First-principles data

HSE12s predicts that the Zr4NbC4 (001) surface (space group I4/m) (7.0-Å-thick slab) (remark: doubtful: it includes the strain energy of another functional's geometry) has a surface energy of 1.78 J/m2.
DFT-LDA gives the (100) surface of tetragonal BaO2 (space group I4/mmm) (9.4 Å film) a surface energy of 1.39 J/m2.